Computed values

formula, space group, method, result
Ti3Cu2ZnGa6, P4/mmm, r²SCAN+rVV10, magnetization M 0.00 μ_B/atom
LiCaAs, P-62m, r²SCAN+rVV10, calculated density 3.27 g cm⁻³; E_hull (compound itself excluded from the hull) 7 meV/atom; atomization energy per atom 3.53 eV/atom